TiRuRhZn, (110)-cut slab, about 9 Å thick, with Ag for the outermost Rh; PBEsol; density of states within about 0.2 eV of the Fermi energy: 0.602 states/eV per atom
Co3NiSiGe [Pmn21], (100) surface, 7.4 Å film; HSE06; density of states within about 0.2 eV of the Fermi energy: 0.216 states/eV per atom; spin polarisation in the vicinity of the Fermi level: 8.17 %; largest local magnetic moment (spin contribution): 1.878 Bohr magnetons
triclinic Ti4Ir3 [P-1], (010) facet, 11.5 Å film; HSE06; density of states within about 0.2 eV of the Fermi energy: 0.549 states/eV per atom
NpS2 [P4/nmm]; PBEsol+SOC; density of states within about 0.2 eV of the Fermi energy: 1.741 states/eV per atom; largest local magnetic moment (spin contribution): 3.084 Bohr magnetons; maximum magnitude of the site-projected orbital moment: 2.671 Bohr magnetons
Mo2Sb3 [C2/m], (100) surface, 11.8 Å film; HSE06; density of states within about 0.2 eV of the Fermi energy: 0.284 states/eV per atom
Th2Ge, (101)-cut slab, about 12 Å thick; HSE06; density of states within about 0.2 eV of the Fermi energy: 0.710 states/eV per atom
tetragonal Au4Cu [I4/mmm]; PBEsol; density of states within about 0.2 eV of the Fermi energy: 0.273 states/eV per atom; Hill shear modulus: 28.18 GPa; Young's modulus (Voigt–Reuss–Hill average): 80.21 GPa; Poisson's ratio ν_H in the Hill approximation: 0.423; longitudinal sound speed in the polycrystalline material: 3.447 km s⁻¹; shear sound speed (polycrystalline): 1.258 km s⁻¹
HfCrN [P4/nmm], (100) surface, 9.3 Å film; r²SCAN (remark: doubtful); density of states within about 0.2 eV of the Fermi energy: 0.316 states/eV per atom; spin polarisation in the vicinity of the Fermi level: -12.35 %; largest local magnetic moment (spin contribution): 3.299 Bohr magnetons
tetragonal Mn2Fe2PdNi3 [P4/mmm], (110) facet, 9.3 Å film; PBEsol; density of states within about 0.2 eV of the Fermi energy: 0.770 states/eV per atom; spin polarisation in the vicinity of the Fermi level: -40.12 %; largest local magnetic moment (spin contribution): 3.848 Bohr magnetons
LaCu2GaSn [P4/nmm]; r²SCAN (remark: doubtful); density of states within about 0.2 eV of the Fermi energy: 0.425 states/eV per atom
MnPt6Zn5 [Cmmm], (010) surface, 18.1 Å film; r²SCAN (remark: not the ground state); density of states within about 0.2 eV of the Fermi energy: 0.276 states/eV per atom; spin polarisation in the vicinity of the Fermi level: -4.75 %; largest local magnetic moment (spin contribution): 4.147 Bohr magnetons
PdAg3 [P63/mmc], (10-11) surface, 10.1 Å film; HSE06; density of states within about 0.2 eV of the Fermi energy: 0.189 states/eV per atom